DFT results

* cubic Ag3Sn2Ge3P6 (I-43m, #217), temperature: 900, bands: hse06, carriers: electrons, doping: 19: perturbation theory (r²SCAN) high-frequency dielectric constant ε_∞ used in the AMSET calculation 21.7
* orthorhombic BaPdS2 (Cmcm, #63): perturbation theory (r²SCAN) high-frequency dielectric constant ε_∞ used in the AMSET calculation 7.0
* tetragonal CuGa3As2Te2 (P-4m2, #115): perturbation theory (r²SCAN) high-frequency dielectric constant ε_∞ used in the AMSET calculation 12.2
* MoO3 (I23), temperature: 900, bands: hse06, carriers: electrons, doping: 19: perturbation theory (r²SCAN) high-frequency dielectric constant ε_∞ used in the AMSET calculation 5.3
* tetragonal Ag2ZnSiTe4 (I-4, #82), temperature: 900, bands: hse06, carriers: holes, doping: 19: perturbation theory (r²SCAN) high-frequency dielectric constant ε_∞ used in the AMSET calculation 9.2
* orthorhombic CdP (Pbca, #61), temperature: 900, bands: hse06, carriers: electrons, doping: 19: perturbation theory (r²SCAN) high-frequency dielectric constant ε_∞ used in the AMSET calculation 13.7
* CuAuInAlTe4 (I-4), temperature: 600, bands: hse06, carriers: electrons, doping: 19: perturbation theory (r²SCAN) high-frequency dielectric constant ε_∞ used in the AMSET calculation 11.7
* triclinic Hg4As3P5 (P1, #1): perturbation theory (r²SCAN) high-frequency dielectric constant ε_∞ used in the AMSET calculation 13.8
* Se2S (C2), temperature: 600, bands: hse06, carriers: holes, doping: 19: perturbation theory (r²SCAN) high-frequency dielectric constant ε_∞ used in the AMSET calculation 6.6
* orthorhombic Ba3SnS (Pnma, #62), temperature: 600, bands: hse06, carriers: holes, doping: 19: perturbation theory (r²SCAN) high-frequency dielectric constant ε_∞ used in the AMSET calculation 11.2
* orthorhombic InSbTe (Pnma, #62), temperature: 600, bands: hse06, carriers: electrons, doping: 19: perturbation theory (r²SCAN) high-frequency dielectric constant ε_∞ used in the AMSET calculation 11.9
* monoclinic CuAu2NbTeSe3 (Cm, #8), temperature: 600, bands: hse06, carriers: electrons, doping: 19: perturbation theory (r²SCAN) high-frequency dielectric constant ε_∞ used in the AMSET calculation 8.0
* monoclinic Se11S (C2, #5): perturbation theory (r²SCAN) high-frequency dielectric constant ε_∞ used in the AMSET calculation 10.0
* antiperovskite Sr3SbN, temperature: 600, bands: hse06, carriers: holes, doping: 19: perturbation theory (r²SCAN) high-frequency dielectric constant ε_∞ used in the AMSET calculation 8.2
* rhombohedral Na4Sn2Sb2IBr (R3m, #160), temperature: 600, bands: hse06, carriers: electrons, doping: 19: perturbation theory (r²SCAN) high-frequency dielectric constant ε_∞ used in the AMSET calculation 7.9
* CdZnAs2P2 (C2221), temperature: 600, bands: hse06, carriers: electrons, doping: 19: perturbation theory (r²SCAN) high-frequency dielectric constant ε_∞ used in the AMSET calculation 11.8
* Sb2TeSe2 (P-3m1), temperature: 600, bands: hse06, carriers: holes, doping: 19: perturbation theory (r²SCAN) high-frequency dielectric constant ε_∞ used in the AMSET calculation 22.5
* Zn4GeO6 (I-42d), temperature: 300, bands: hse06, carriers: electrons, doping: 19: perturbation theory (r²SCAN) high-frequency dielectric constant ε_∞ used in the AMSET calculation 3.7
* orthorhombic Sn5SeS4 (Ama2, #40), temperature: 600, bands: hse06, carriers: holes, doping: 19: perturbation theory (r²SCAN) high-frequency dielectric constant ε_∞ used in the AMSET calculation 11.9
* tetragonal CuIn5Te8 (I-4m2, #119), temperature: 600, bands: hse06, carriers: holes, doping: 19: perturbation theory (r²SCAN) high-frequency dielectric constant ε_∞ used in the AMSET calculation 9.9
* rhombohedral BiSbTe3 (R3m, #160): perturbation theory (r²SCAN) high-frequency dielectric constant ε_∞ used in the AMSET calculation 29.5
* monoclinic Pd3SnO8 (P21/c, #14), temperature: 900, bands: hse06, carriers: electrons, doping: 19: perturbation theory (r²SCAN) high-frequency dielectric constant ε_∞ used in the AMSET calculation 13.7
* rhombohedral CdInGaSnO6 (R3, #146), temperature: 300, bands: hse06, carriers: electrons, doping: 19: perturbation theory (r²SCAN) high-frequency dielectric constant ε_∞ used in the AMSET calculation 4.4
* trigonal LuCuZnAs2 (P3m1, #156), temperature: 900, bands: hse06, carriers: electrons, doping: 19: perturbation theory (r²SCAN) high-frequency dielectric constant ε_∞ used in the AMSET calculation 16.4
* monoclinic Zn2BiSb3 (P21/c, #14): perturbation theory (r²SCAN) high-frequency dielectric constant ε_∞ used in the AMSET calculation 17.0
* tetragonal CuHgCdInTe4 (I-4, #82), temperature: 600, bands: hse06, carriers: holes, doping: 19: perturbation theory (r²SCAN) high-frequency dielectric constant ε_∞ used in the AMSET calculation 11.7
* tetragonal trimagnesium dibismuthide (I-42d, #122), temperature: 900, bands: hse06, carriers: holes, doping: 19: perturbation theory (r²SCAN) high-frequency dielectric constant ε_∞ used in the AMSET calculation 10.8
* rhombohedral KBiTe2 (R-3m, #166), temperature: 600, bands: hse06, carriers: holes, doping: 19: perturbation theory (r²SCAN) high-frequency dielectric constant ε_∞ used in the AMSET calculation 10.2
* trigonal MgZn2As2 (P-3m1, #164), temperature: 300, bands: hse06, carriers: electrons, doping: 19: perturbation theory (r²SCAN) high-frequency dielectric constant ε_∞ used in the AMSET calculation 12.5
* MgSnSb2 (I-42d), temperature: 600, bands: hse06, carriers: electrons, doping: 19: perturbation theory (r²SCAN) high-frequency dielectric constant ε_∞ used in the AMSET calculation 11.9
* orthorhombic CdZnSb2 (P212121, #19), temperature: 600, bands: hse06, carriers: electrons, doping: 19: perturbation theory (r²SCAN) high-frequency dielectric constant ε_∞ used in the AMSET calculation 22.1
* TlCuZrSe3 (Cmcm), temperature: 900, bands: hse06, carriers: holes, doping: 19: perturbation theory (r²SCAN) high-frequency dielectric constant ε_∞ used in the AMSET calculation 11.5